{"compound": "non-crystalline InGaZnO4", "system": "Ga atom (bonded to 4 O; 3.31 Å from the defect) at an O vacancy (charge +2; the missing O was bonded to 1 In, 1 Ga and 1 Zn; nearest metals Zn at 2.0 Å, Ga at 2.3 Å, In at 2.5 Å, Ga at 3.1 Å and Ga at 3.3 Å)", "method": "HSE06 on r2SCAN geometries", "remark": "such values missed their lab check; a learned potential made the glass", "⁷¹Ga NMR quadrupolar coupling parameter C_Q [MHz]": -14.2}